Simulation summary

With r2SCAN+rVV10, we obtain for NMe3 adsorbed on α-cristobalite SiO2(101) with 4.9 single silanols per nm² (coverage 0.61 per nm², intact) a d_min(H···N) for O-H···N hydrogen bonds donated by the surface of 1.54 Å and a largest change in d(C–N) from the free to the adsorbed molecule of 0.016 Å.